r2SCAN+D3(BJ) predicts that a neutral Ba vacancy (site 2 of 2) in KBa2TlI6 (R3) (30-atom cell, from the pure elements) (remark: doubtful: it includes the strain energy of another functional's geometry) has a formation energy of 7.09 eV.
r2SCAN+SOC predicts that a neutral Ar interstitial in RbGeO6I (P312) (27-atom cell, from the pure elements) has a formation energy of 1.09 eV.
r2SCAN predicts that a V(Zn) (q = 0) center (next to 5 Cu and 3 Ni) in Cu2NiZn3 (P-3m1, No. 164) (36-atom supercell, referenced to the pure elements) (remark: doubtful) has a formation energy of 1.61 eV.
rVV10 predicts that a neutral Te vacancy (site 2 of 4) in Sb6S2Te7 (P-1) (30-atom cell, from the pure elements) has a formation energy of 1.20 eV.
PBEsol predicts that a Pd(Y) (q = 0) center (site 1 of 2) in InPd12Y3 (P4/mmm, No. 123) (32-atom supercell, referenced to the pure elements) has a formation energy of 3.63 eV.
HSE06 predicts that a V(Se) (q = 0) center in Br6SeTl2 (I4/m, No. 87) (36-atom supercell, referenced to the pure elements) (remark: doubtful: it includes the strain energy of another functional's geometry) has a formation energy of 2.18 eV.
PET-MAD-S 1.6 (machine-learned potential) gives an Al(In) (q = 0) center (site 1 of 3) in AlAs6In5 (R3, No. 146) (24-atom supercell, referenced to the pure elements) a formation energy of -0.41 eV.
SevenNet-0 (machine-learned potential) predicts that a V(Ga) (q = 0) center in Al3AsGaSb3 (R3m, No. 160) (32-atom supercell, referenced to the pure elements) has a formation energy of 1.23 eV.
MACE-MPA-0 (machine-learned potential) gives a neutral Ti vacancy in TiTaCo2Al4 (P4mm) (32-atom cell, from the pure elements) a formation energy of 2.85 eV.
r2SCAN gives a neutral Nb vacancy in VTa4NbC6 (P3m1) (48-atom cell, from the pure elements) a formation energy of 4.12 eV.
PBEsol predicts that a V(Sb) (q = 0) center (site 1 of 2) in Al4AsPSb2 (R3m, No. 160) (32-atom supercell, referenced to the pure elements) (remark: doubtful) has a formation energy of 2.90 eV.
r2SCAN predicts that a V(Al) (q = 0) center (site 4 of 4) in Al5Fe (P2_1/m, No. 11) (36-atom supercell, Fe-rich conditions) has a formation energy of 1.75 eV.
OFR2 predicts that a V(Sb) (q = 0) center (next to 2 Ga and 2 In) in As3Ga2In4Sb3 (Pm, No. 6) (24-atom supercell, referenced to the pure elements) (remark: doubtful: it includes the strain energy of another functional's geometry) has a formation energy of 2.36 eV.
PET-OMAD-S (machine-learned potential) predicts that a neutral Ga vacancy (next to 3 N) in Ga3N2P (P3m1) (24-atom cell, from the pure elements) has a formation energy of 4.63 eV.
PBEsol gives a Ga(Al) (q = 0) center in AlAs3Ga3N (Pmm2, No. 25) (32-atom supercell, referenced to the pure elements) a formation energy of 0.89 eV.
PBEsol predicts that a V(Al) (q = 0) center (5-fold site) in Al3Au8La3 (P-1, No. 2) (28-atom supercell, referenced to the pure elements) has a formation energy of 1.82 eV.